First-principles data

AgHg2PdF8 (P2/m)
functional: r²SCAN
4d-projected electron count per Ag site in the occupied bands: 9.9
Ag 4d-band center vs. VBM (occupied states): -1.08 eV
5d-projected electron count per Hg site in the occupied bands: 9.9
Hg 5d-band center vs. VBM (occupied states): -5.36 eV
4d-projected electron count per Pd site in the occupied bands: 7.9
Pd 4d-band center vs. VBM (occupied states): -3.36 eV

GaMnCrMo (F$\bar{4}$3m)
functional: r²SCAN
volume-normalized absorption cross section of a small nanosphere in water (400–700 nm): 9.5 μm²/μm³
volume-normalized absorption cross section of a small nanosphere in water (700–1350 nm): 3.9 μm²/μm³

NpCaNa$_2$Br$_8$ (P2/m)
functional: r²SCAN+U
first-neighbor distance r(Np–Br): 2.76 angstrom
first-neighbor distance r(Ca–Br): 2.78 angstrom
first-neighbor distance r(Na–Br): 2.83 angstrom

Bi$_2$Sr$_2$O$_2$Se$_3$ (C2/m)
functional: r²SCAN
bulk modulus K: 43 GPa

Na3ScPu2Se6 (C2/m)
functional: r²SCAN+rVV10
3d-projected electron count per Sc site in the occupied bands: 1.6
6d-projected electron count per Pu site in the occupied bands: 2.1
5f-projected electron count per Pu site in the occupied bands: 5.3
Pu 5f-band center vs. VBM (occupied states): -0.89 eV
4p-projected electron count per Se site in the occupied bands: 4.7
Se 4p-band center vs. VBM (occupied states): -2.81 eV

C$_{16}$H$_{30}$N$_4$O$_2$S$_2$ (P$\bar{1}$)
functional: r²SCAN + spin-orbit coupling
SOC-induced valence-band spin splitting: 0.00 meV
k-linear spin-splitting coefficient of the valence band: 0.00 eV Å
magnitude of the conduction-band spin splitting: 0.00 meV
spin-splitting parameter α of the conduction band: 0.00 eV Å

GeBr$_2$ (germanium dibromide) (P2$_1$/c)
functional: r²SCAN+rVV10
first-neighbor distance r(Ge–Br): 2.49 angstrom

PtPd$_4$Cr (Pmmm)
functional: r²SCAN
mean atoms-in-molecules (AIM) basin volume for Cr: 10.9 Å3
mean atoms-in-molecules (AIM) basin volume for Pd: 15.3 Å3
mean atoms-in-molecules (AIM) basin volume for Pt: 16.6 Å3

NiMnP (P$\bar{6}$2m)
functional: r²SCAN
normalized volume derivative of the magnetic moment, (V/M)(dM/dV): 1.08
modulus of hydrostatic compression: 141 GPa

SnRh$_8$La$_3$ (R3m)
functional: r²SCAN
electric field gradient V$_{zz}$ at Sn: -2.02 ×10²¹ V/m²
asymmetry parameter η of the Sn EFG tensor: 0.00

ScN$_2$H$_5$F$_2$ (P2$_1$/c)
functional: r²SCAN+rVV10
density-of-states mass m$_d$* for holes: 9.4 m₀
effective density of states for holes at T = 300 K: 7.2e+20 cm^-3
energy separation between the two highest valence bands: 0.00 eV

GaCo$_3$Fe$_2$ (P$\bar{3}$m1)
functional: r²SCAN
magnetic moment per atom: 1.7 μ_B/atom